First-principles data

| Compound | Symmetry | System | Functional | Remark | Result |
|---|---|---|---|---|---|
| Si₃HfO₈ | Pmmm | - | revTPSS | doubtful: it includes the strain energy of another functional's geometry | enthalpy of formation -2.74 eV per atom |
| Nb | - | - | PBE | - | density of states within about 0.2 eV of the Fermi energy 1.487 states/eV per atom; average band velocity magnitude at EF 5.707 10⁵ m/s |
| WTiSi₂ (010) | P6̄m2 | d_slab = 5.9 Å | r2SCAN | - | E_vac − EF 3.79 eV |
| FeB | - | (010) film, about 7 Å thick, with Mn for the outermost Fe | WC | - | density of states within about 0.2 eV of the Fermi energy 0.710 states/eV per atom; spin polarization near the Fermi level -36.75 %; highest spin magnetic moment among all atomic sites 2.677 μB |
| BiSb₃Se₂Te₄ | Cm | isolated sheet, 1 monolayer | r2SCAN+D3(BJ) | - | cleavage energy Ecl 0.32 J/m2 |
| BN | - | (110) film, about 8 Å thick, with Al for the outermost B | PBEsol | - | mean distance to the closest neighbouring atom 1.598 angstrom; thickness excluding van der Waals radii 6.922 angstrom; distance from a substituent to the closest unsubstituted atom of the slab 1.806 angstrom |
| Mg3ZnO4 | C2/m | (010) surface, 4.5 Å film | HSE06 | - | ionisation energy 5.20 eV |
| B1 ZnO (001) | - | d_slab = 10.7 Å | LDA (VWN) | doubtful: it includes the strain energy of another functional's geometry | surface energy per unit area 1.00 J/m2 |